Computed values

Q: What does DFT-r2SCAN give for the (010) surface of SrGa2O4 in P21/c (ending in O over 2 O, from the bulk band edges)?
A: The ionization potential is 7.2 eV.